Simulation summary

HfZrO4 (Cmmm), H on O's site, on the 4g site with 1 Hf + 2 Zr neighbours at a mean 2.10 Å, with the pure elements as reservoirs | r2SCAN with HSE06 band edges (remark: not checked against measurements) | formation energy with Fermi level in mid gap: 4.17 eV | most stable charge with Fermi level in mid gap: 1 e
Al<sub>7</sub>BN<sub>8</sub> (Cm), Hf-on-Al substitution, ordered alloy, Wyckoff position 4b coordinated by 4 N atoms at 1.90 Å on average, using elemental reservoirs | r2SCAN with HSE06 band edges (remark: a lower state may be missing; not checked against measurements) | formation energy with Fermi level in mid gap: 0.47 eV | most stable charge with Fermi level in mid gap: 1 e
4H-silicon carbide, Zr-on-C substitution, Wyckoff site 2a, coordination number 4 with Si ligands, mean distance 1.89 Å, each chemical potential equal to the energy per atom of the pure element | r2SCAN with HSE06 band edges (remark: not converged with the cell's size; not checked against measurements) | formation energy with Fermi level in mid gap: 8.54 eV | most stable charge with Fermi level in mid gap: 2 e
tungstenite (tungsten disulfide) (P6<sub>3</sub>/mmc), Mo-on-W substitution, chemical potentials referenced to the elemental phases | r2SCAN+rVV10 with HSE06 band edges (remark: not checked against measurements) | formation energy with Fermi level in mid gap: -0.25 eV | most stable charge with Fermi level in mid gap: 0.00 e
aluminum arsenide, La-on-Al substitution, chemical potentials referenced to the elemental phases | r2SCAN with HSE06 band edges (remark: not converged with the cell's size; not checked against measurements) | formation energy with Fermi level in mid gap: 0.27 eV | most stable charge with Fermi level in mid gap: 0.00 e
zinc-blende InAs (F-43m), Ta on In's site, with the pure elements as reservoirs | HSE06 (remark: a hybrid suits this metal reservoir poorly; not checked against measurements) | formation energy with Fermi level in mid gap: 1.37 eV | most stable charge with Fermi level in mid gap: 2 e | formation energy with Fermi level at valence band top (charge +2): 0.94 eV | formation energy with Fermi level at valence band top (charge +1): 1.27 eV
m-hafnium oxide, La-on-Hf substitution, chemical potentials referenced to the elemental phases | r2SCAN with HSE06 band edges (remark: not checked against measurements) | formation energy with Fermi level in mid gap: 2.35 eV | most stable charge with Fermi level in mid gap: -1 e
ordered Ge<sub>0.25</sub>Si<sub>0.75</sub> (P-4m2), Mn-on-Si substitution, ordered alloy, Wyckoff position 2g with 2 Si and 2 Ge neighbors at an average distance of 2.38 Å, chemical potentials of the pure elements | rev-vdW-DF2 with HSE06 band edges (remark: not checked against measurements) | formation energy with Fermi level in mid gap: 1.99 eV | most stable charge with Fermi level in mid gap: 0.00 e
ordered inverse spinel zinc orthostannate (P4<sub>1</sub>22), P-on-Zn substitution, Wyckoff position 4c, 4-fold coordinated by O, mean distance 1.99 Å, elemental reservoirs | HSE06 (remark: not checked against measurements) | formation energy with Fermi level in mid gap: -2.66 eV | most stable charge with Fermi level in mid gap: 3 e | formation energy with Fermi level at valence band top (charge +3): -7.66 eV
cubic scandium oxide (Ia-3), Cu-on-Sc substitution, Wyckoff site 8a, coordination number 6 with O ligands, mean distance 2.12 Å, each chemical potential equal to the energy per atom of the pure element | r2SCAN with HSE06 band edges (remark: not checked against measurements) | formation energy with Fermi level in mid gap: 8.26 eV | most stable charge with Fermi level in mid gap: -1 e
α-Si3N4 (P31c), Pd on Si's site, on the 6c site with 4 N neighbours at a mean 1.74 Å, with the pure elements as reservoirs | r2SCAN with HSE06 band edges (remark: not checked against measurements) | formation energy with Fermi level in mid gap: 7.67 eV | most stable charge with Fermi level in mid gap: -1 e
beta-molybdenum disilicide, B-on-Si substitution, chemical potentials referenced to the elemental phases | r2SCAN with HSE06 band edges (remark: an unsure finite-size correction; not checked against measurements) | formation energy with Fermi level in mid gap: 1.02 eV | most stable charge with Fermi level in mid gap: -1 e
zinc-blende AlP (F-43m), Si on P's site, with the pure elements as reservoirs | HSE06 (remark: not checked against measurements) | formation energy with Fermi level in mid gap: 2.75 eV | most stable charge with Fermi level in mid gap: -1 e | formation energy with Fermi level at valence band top (charge +1): 2.94 eV | formation energy with Fermi level at valence band top (charge 0): 3.15 eV | formation energy with Fermi level at valence band top (charge -1): 3.90 eV
A-lanthanum oxide, Re-on-La substitution, chemical potentials referenced to the elemental phases | HSE06 (remark: a hybrid suits this metal reservoir poorly; not checked against measurements) | formation energy with Fermi level in mid gap: 6.73 eV | most stable charge with Fermi level in mid gap: 2 e | formation energy with Fermi level at valence band top (charge +4): -2.80 eV | formation energy with Fermi level at valence band top (charge +3): -1.06 eV | formation energy with Fermi level at valence band top (charge +2): 1.45 eV | formation energy with Fermi level at valence band top (charge 0): 7.77 eV
α-gallium oxide (R-3c), Gd-on-Ga substitution, chemical potentials referenced to the elemental phases | HSE06 (remark: the guest's 4f shell is frozen; not checked against measurements) | formation energy with Fermi level in mid gap: -2.51 eV | most stable charge with Fermi level in mid gap: 0.00 e | formation energy with Fermi level at valence band top (charge +2): -3.41 eV | formation energy with Fermi level at valence band top (charge +1): -3.01 eV | formation energy with Fermi level at valence band top (charge 0): -2.51 eV
α-SnO (P4/nmm), interstitial N, with the pure elements as reservoirs | rev-vdW-DF2 with HSE06 band edges (remark: an unsure finite-size correction; a lower state may be missing; not checked against measurements) | formation energy with Fermi level in mid gap: 2.00 eV | most stable charge with Fermi level in mid gap: -1 e
2H-MoS2 (P63/mmc), Li on Mo's site, with the pure elements as reservoirs | rev-vdW-DF2 with HSE06 band edges (remark: not checked against measurements) | formation energy with Fermi level in mid gap: 3.97 eV | most stable charge with Fermi level in mid gap: -1 e
wurtzite ZnO (P63mc), Pt on Zn's site, with the pure elements as reservoirs | HSE06 (remark: a hybrid suits this metal reservoir poorly; not checked against measurements) | formation energy with Fermi level in mid gap: 4.74 eV | most stable charge with Fermi level in mid gap: 1 e | formation energy with Fermi level at valence band top (charge +2): 2.73 eV | formation energy with Fermi level at valence band top (charge +1): 3.46 eV | formation energy with Fermi level at valence band top (charge 0): 5.39 eV | formation energy with Fermi level at valence band top (charge -1): 7.77 eV
rhombohedral lithium niobate (R3c), Mg-on-Li substitution, chemical potentials referenced to the elemental phases | rev-vdW-DF2 with HSE06 band edges (remark: not checked against measurements) | formation energy with Fermi level in mid gap: -1.90 eV | most stable charge with Fermi level in mid gap: 1 e
ceria (CeO2) (Fm-3m), interstitial Mg, with the pure elements as reservoirs | HSE06 (remark: a lower state may be missing; not checked against measurements) | formation energy with Fermi level in mid gap: -1.82 eV | most stable charge with Fermi level in mid gap: 2 e | formation energy with Fermi level at valence band top (charge +2): -5.45 eV
2H-tungsten diselenide, In-on-W substitution, chemical potentials referenced to the elemental phases | rev-vdW-DF2 with HSE06 band edges (remark: not checked against measurements) | formation energy with Fermi level in mid gap: 3.87 eV | most stable charge with Fermi level in mid gap: -1 e
YAG (YAG) (Ia-3d), Na at an interstitial site, chemical potentials referenced to the elemental phases | rev-vdW-DF2 with HSE06 band edges (remark: a lower state may be missing; not checked against measurements) | formation energy with Fermi level in mid gap: 2.59 eV | most stable charge with Fermi level in mid gap: 1 e
m-zirconia, Pd-on-Zr substitution, chemical potentials referenced to the elemental phases | HSE06 (remark: a hybrid suits this metal reservoir poorly; not checked against measurements) | formation energy with Fermi level in mid gap: 10.50 eV | most stable charge with Fermi level in mid gap: -2 e | formation energy with Fermi level at valence band top (charge 0): 11.14 eV | formation energy with Fermi level at valence band top (charge -1): 13.41 eV | formation energy with Fermi level at valence band top (charge -2): 15.77 eV | formation energy with Fermi level at valence band top (charge -3): 19.95 eV
cubic strontium titanate, Zn-on-Ti substitution, chemical potentials referenced to the elemental phases | rev-vdW-DF2 with HSE06 band edges (remark: not checked against measurements) | formation energy with Fermi level in mid gap: 6.81 eV | most stable charge with Fermi level in mid gap: -2 e
rutile SnO2 (P42/mnm), interstitial Ag, with the pure elements as reservoirs | rev-vdW-DF2 with HSE06 band edges (remark: a lower state may be missing; not checked against measurements) | formation energy with Fermi level in mid gap: 3.10 eV | most stable charge with Fermi level in mid gap: 1 e
B-Nb2O5 (C2/c), Si on Nb's site, with the pure elements as reservoirs | HSE06 (remark: a hybrid suits this metal reservoir poorly; not checked against measurements) | formation energy with Fermi level in mid gap: 3.08 eV | most stable charge with Fermi level in mid gap: -1 e | formation energy with Fermi level at valence band top (charge +3): -1.97 eV | formation energy with Fermi level at valence band top (charge -1): 5.17 eV
CuAu-ordered Ga<sub>0.5</sub>Al<sub>0.5</sub>As (P-4m2), P-on-Ga substitution, ordered alloy, chemical potentials referenced to the elemental phases | r2SCAN with HSE06 band edges (remark: not checked against measurements) | formation energy with Fermi level in mid gap: 2.72 eV | most stable charge with Fermi level in mid gap: 1 e
aluminum antimonide, B at an interstitial site, chemical potentials referenced to the elemental phases | HSE06 (remark: a lower state may be missing; the guest may have taken a host atom's site; not checked against measurements) | formation energy with Fermi level in mid gap: 4.37 eV | most stable charge with Fermi level in mid gap: 1 e | formation energy with Fermi level at valence band top (charge +1): 3.49 eV
bixbyite indium oxide (Ia-3), Sn-on-In substitution, Wyckoff site 8a, coordination number 6 with O ligands, mean distance 2.18 Å, each chemical potential equal to the energy per atom of the pure element | rev-vdW-DF2 with HSE06 band edges (remark: not checked against measurements) | formation energy with Fermi level in mid gap: -1.52 eV | most stable charge with Fermi level in mid gap: 1 e
aluminum nitride, Be-on-Al substitution, chemical potentials referenced to the elemental phases | rev-vdW-DF2 with HSE06 band edges (remark: not checked against measurements) | formation energy with Fermi level in mid gap: 1.45 eV | most stable charge with Fermi level in mid gap: -1 e
fluorite calcium fluoride, Ni at an interstitial site, chemical potentials referenced to the elemental phases | r2SCAN with HSE06 band edges (remark: a lower state may be missing; not checked against measurements) | formation energy with Fermi level in mid gap: 3.30 eV | most stable charge with Fermi level in mid gap: 1 e
quartz (silica) (P3<sub>2</sub>21), As-on-Si substitution, chemical potentials referenced to the elemental phases | rev-vdW-DF2 with HSE06 band edges (remark: not checked against measurements) | formation energy with Fermi level in mid gap: 6.70 eV | most stable charge with Fermi level in mid gap: 0.00 e